Q: What does r2SCAN give for Ge5Si2C (P3m1, No. 156) (uniaxial strain ∥ [11-20]: +0.75%)?
A: The volume per atom is 19.4 A^3/atom.